DFT results

Pt-Al compound Pt3Al (Fm-3m) by HSE06 -> lowest q = 0 optical phonon frequency ν_opt (minus sign if imaginary) 73.79 cm-1